Simulation summary

Calculations on ordered MnI0.5Br1.5 [P-3m1, No. 164] with r2SCAN+U+rVV10 yield an enthalpy of formation of -1.15 eV per atom.